| Formula | Symmetry | Case | Theory | Remark | Result |
|---|---|---|---|---|---|
| aqueous half-reaction [Mn(OH)(H2O)5]²⁺ + e⁻ ⇌ [Mn(OH)(H2O)5]⁺ | - | - | PBE0-D3(BJ)/SMD//B3LYP-D4 with no outer waters and a literature proton hydration energy | the same calculation in ωB97M-V/SMD missed its lab check; the method's mean absolute error on like measurements is 0.38 V | standard-state reduction potential referenced to SHE 1.06 V |
| bare Co(0001) substrate | - | ordered monolayer of the thiol C11H24S (R-SH → RS* + ½ H2, R = undecyl), packing density 5.44 molecules/nm², 2 per supercell | BEEF-vdW on rev-vdW-DF2 geometries | this kind of calculation missed its lab check; such changes were mostly too negative | work-function modification Δϕ due to the coating -1.53 eV |
| SiO<sub>2</sub> (amorphous, Si:OH = 6:1, model formula Si<sub>36</sub>O<sub>75</sub>H<sub>6</sub>) | - | reaction Si-O + HF → Si-F + H-O of one molecule with one Si-O bond, site-averaged over 3 representative bonds | r2SCAN+rVV10 | barely checked against measurements; the glass is a bond-switching model; probably about 0.2 eV too low, to judge by coupled cluster on molecules; at some sites the attacked bond doesn't fully break | transition-state energy relative to the gas-phase molecule and pristine glass 0.89 eV; barrier to reaction from the molecule's energetically most favourable state beside the bond 1.12 eV |
| wurtzite Ga<sub>0.75</sub>Sc<sub>0.25</sub>N containing 16.7 at.% indium relative to total cations | - | 0 GPa, Ga<sub>28</sub>Sc<sub>12</sub>In<sub>8</sub>N<sub>48</sub> quasirandom supercell, single configuration, one polar domain | HSE06 | not checked against measurements | stiffness coefficient C11 284 GPa; stiffness coefficient C12 132 GPa; stiffness coefficient C13 115 GPa; stiffness coefficient C33 254 GPa; stiffness coefficient C44 76 GPa |
| SrTiO<sub>3</sub> (perovskite, 4 f.u. cell, 1 Ba in place of Sr) | - | (001) film biaxially strained by +3%, Pm structure, pseudo-cubic cell with a ≤ b | LDA | not checked against measurements; for one orientation of the dopants; the cell is polar, so this may be a frozen ferroelectric's response; omits the quantum motion that keeps real SrTiO3 non-polar; includes local shifts around the defects | ionic polarization P<sub>ion</sub> (nominal charges) 30.1 μC/cm2 |
| cubic Au (gold) | Fm-3m, No. 225 | chlorine in an interstitial position | r2SCAN + defect scattering theory | - | dρ_0/dc (c → 0) 7.24 μΩ cm per at.% |
| Ti on Al(100) in pseudomorphic registry | - | - | PBEsol | the same calculation in r2SCAN+rVV10 missed its lab check on wetting | formation energy per atom of monolayer 1 relative to the unstrained bulk metal (negative = wetting) 0.19 eV; incremental formation energy per atom of layer 2 vs. unstrained bulk metal -0.20 eV; incremental formation energy per atom of layer 3 vs. unstrained bulk metal 0.03 eV; change in surface free energy from the first ML at 0 K, with the metal chemical potential set to the bulk metal 0.38 J/m2; binding energy per atom of the first monolayer relative to free atoms (positive = bound) 5.63 eV; ΔE<sub>bury</sub> per atom (first ML beneath one substrate layer) -0.89 eV |
| α-cristobalite SiO<sub>2</sub>(101) surface with 4.9 single silanol groups per nm² | - | C atom (in C9H22N3, which has no bond to the surface; bonded to H, N and 2 C; one of 2 alike) of reacted N,N'-diisopropyl-N'',N''-dimethylguanidine (turned into C9H22N3 (with H from the slab, with no bond to the surface)), 0.61 nm⁻² coverage | r2SCAN+rVV10 | other products may be lower | d_C-H 1.10 Å; d_C-N 1.47 Å; shortest C–C bond length 1.52 Å; maximum bond distance r<sub>max</sub>(C–C) 1.53 Å; Δz above the uppermost heavy atom of the adsorbate-free surface 2.2 Å |
| a-InGaZnO (In:Ga:Zn = 4:1:1) | - | O atom (bonded to 2 In and 2 Zn; 2.93 Å from the defect) at interstitial H (charge -1; as H on metal; nearest metals In at 1.7 Å, In at 2.1 Å, In at 3.1 Å, Ga at 3.2 Å and Ga at 3.4 Å) | r2SCAN | such values missed their lab check; a learned potential made the glass; usually not the lowest form at this charge | ¹⁷O NMR quadrupolar coupling parameter C_Q 2.45 MHz; EFG tensor asymmetry 0.44 |
| pristine, atomically flat bcc W(100) | - | in-plane cell area 161 Å² | r2SCAN | the bare face reconstructs in this cell | relative change of the spacing between the first and second atomic layers on relaxation -7.0 % |
| monoclinic HfZrO<sub>4</sub> (HZO) | Pc, No. 7 | substitutional yttrium impurity at the hafnium site, polar orthorhombic phase, Hf and Zr in alternate (001) planes, charge -1, atom: Zr with 7 O at 2.04 to 2.31 Å, 3.7 Å from the defect | HSE06 ΔSCF on r2SCAN geometries | such values missed their lab check, which had only other elements | Zr 3d core-electron binding energy shift (ΔCEBE) relative to the pristine lattice -0.26 eV |
| dissociation of adsorbed O<sub>2</sub> into 2 O adatoms on Ir(111) at an acetylacetonate coverage of 1.9 nm⁻² | - | 1.61 nm² cell, acac: acetylacetonate | r2SCAN+rVV10//rev-vdW-DF2 | not checked against measurements; an adsorbed state may be short-lived | surface reaction energy ΔE, each adsorbate in its own cell -2.22 eV |
| amorphous HfO<sub>2</sub> with 6.7 OH/nm² | - | reaction O-[C3H9Si]* + HfCp2Cl2 → O-Hf(C5H5)2Cl* + [C3H9Si]Cl (HfCp2Cl2 = dichlorobis(cyclopentadienyl)hafnium) at a full inhibitor layer of (dimethylamino)trimethylsilane (bound by SiMe3(NMe2) + H* → SiC3H9* + C2H7N; 2.5 per nm²), cell footprint 1.19 nm², gas pressure set to 10 Pa | transition-state theory on HSE06-D3(BJ)//r2SCAN+rVV10 | not checked against measurements; a higher saddle may lie on the way; an unconfirmed saddle; one patch of a glass that a learned potential made; with estimated vibrations | decadic logarithm of the rate coefficient in s⁻¹ for reaction out of the adsorbed state at 250 °C -19.8 |
| clean ruthenium (0001) surface | - | reaction AlCl3 → AlCl2* + Cl* at a full inhibitor layer of aniline (bound by aniline → C6H6N* + ½ H2; 1.9 per nm²), less one molecule per cell,, A = 1.57 nm² per cell | r2SCAN+rVV10 | - | reacting Al-Cl distance at the transition state 2.47 Å; reacting Al-Ru distance at the transition state 4.10 Å; reacting Cl-Ru distance at the transition state 3.35 Å |
| gaseous HfCl3(NEt2) | - | name: trichloro(diethylamido)hafnium | ωB97M-V without VV10//ωB97X-D3(BJ) | not checked against measurements | static isotropic electronic polarizability α<sub>iso</sub> 20.7 Å³ |
| BAs | F-43m | Frank partial of interstitial type, Burgers vector 1/3⟨111⟩, line along ⟨110⟩, fault plane (111), core structure: 5/7 ring, with every atom fourfold, dipole array with cores 17 Å apart | r2SCAN | not checked against measurements; the cell has little or no gap, so it may not be converged | minimum bond angle at the As core 84 °; max. bond angle, As dislocation core 138 ° |
| corundum (aluminum oxide) | - | complex formed by a substitutional zinc impurity at the aluminum site and a substitutional carbon impurity at the aluminum site, charge +2, C1 symmetry, local vibrational mode: the 3rd highest of 3, mostly of atoms other than the defect's C | HSE06 at r2SCAN's lattice | its lab check passed, but had no case like this | harmonic vibrational frequency 1083 1/cm |
| gas-phase dissociative ionization e⁻ + AlCl3(NCMe) → AlCl3⁺ + MeCN + 2 e⁻ | - | NCMe: acetonitrile | ωB97M-V//ωB97X-D3(BJ) | not checked against measurements | thermochemical threshold at 0 K 12.60 eV |
| a-InGaZnO (In:Ga:Zn = 1:1:4) | - | O atom (bonded to 1 In and 3 Zn; 3.68 Å from the defect) at an O vacancy holding one H (charge -1; as H on metal; the missing O was bonded to 2 Ga and 1 Zn; nearest metals Ga at 1.8 Å, Zn at 1.9 Å, Ga at 2.7 Å, Ga at 3.1 Å and Ga at 3.4 Å) | r2SCAN | not checked against measurements; a learned potential made the glass; it may ionize in a larger cell; metals trap two of the electrons, and in HSE06 such forms are almost never as stable as charge +1; without the cell's charged background, about 0.2 eV higher per unit of positive charge; with the core hole its sign may differ | O 1s BE shift (initial state only) vs. mean O BE of the defect-free film -0.92 eV; initial-state chemical shift of the O 1s XPS binding energy from the same atom's defect-free value -0.07 eV |
| InGaZnO4 | P2/m | W on In's site next to a vacancy of In, Ga and Zn ordered in rows, charge 0, on the In site with 6 O at 2.15 to 2.21 Å and the In site with 6 O at 2.17 to 2.23 Å | r2SCAN | such values missed their lab check | defect-induced change in the 1s binding energy of one oxygen atom 3.6 Å from the center of the defect (initial-state model, relative to the perfect crystal) 0.02 eV; O 1s binding energy shift from the defect-free crystal in the initial-state approximation, for one atom 3.8 Å from the defect centre (lower value of 2 site types at this distance) -1.27 eV; initial-state O 1s core-level binding energy shift relative to the pristine crystal for an atom 3.8 Å from the defect center (higher value of 2 inequivalent site types at that distance) -1.04 eV |
| polar orthorhombic Hf<sub>0.5</sub>Zr<sub>0.5</sub>O<sub>2</sub> (space group 29) with cation-site Sr at 9.38% and compensating O vacancies on 4.69% of the O sublattice | - | zero external stress, random alloy modelled by one Zr<sub>15</sub>Hf<sub>14</sub>Sr<sub>3</sub>O<sub>61</sub> SQS | r2SCAN+rVV10 | not checked against measurements | lattice constant a 5.269 Å; lattice constant b 5.092 Å; cell length c 5.147 Å |
| polar Pca2₁ HfO<sub>2</sub> with cation-site fractions of 6.25% Sc and 3.12% W | - | zero external stress, one Hf<sub>29</sub>Sc<sub>2</sub>WO<sub>64</sub> SQS supercell, one domain, index 1 for the long axis and 3 for the polar axis, pointing along P relative to fluorite | r2SCAN | not checked against measurements | stiffness coefficient C44 94 GPa; stiffness coefficient C55 88 GPa; stiffness coefficient C66 131 GPa |
| polar orthorhombic Hf<sub>0.5</sub>Zr<sub>0.5</sub>O<sub>2</sub> (space group 29) with cation-site Al at 6.25% and compensating O vacancies on 1.56% of the O sublattice | - | unstressed, one Hf<sub>15</sub>Zr<sub>15</sub>Al<sub>2</sub>O<sub>63</sub> SQS, +P to −P along the lowest unconstrained path located, 32 f.u. switched | r2SCAN | not checked against measurements | energy barrier to polarisation reversal, ΔE<sub>b</sub> 28.5 meV per formula unit |
| Pca21-phase HfO<sub>2</sub> doped with 6.25% Al and 6.25% Sc (cation-site basis) and containing 3.12% compensating O vacancies (O-site basis) | - | 0 GPa, one Hf<sub>28</sub>Al<sub>2</sub>Sc<sub>2</sub>O<sub>62</sub> quasirandom supercell, spatially uniform +P to −P switching, tetragonal pathway | HSE06 on r2SCAN+rVV10 geometries | not checked against measurements; the tetragonal structure is distorted | energy barrier to polarisation reversal, ΔE<sub>b</sub> 32.0 meV per formula unit |